At the PBEsol level, a neutral Ru vacancy in RuNiAl2 (P4/mmm) (under -3% of biaxial strain in the (001) plane, 32-atom cell) shows an avg. 1NN radial relaxation around the defect (+ outward, − inward) of -0.042 Å and a maximum host-atom displacement of 0.067 Å. According to r2SCAN+D3(BJ), the (11-20) surface of MgSnN2 (R3m) (6.8 Å film) has an ionization potential of 5.27 eV.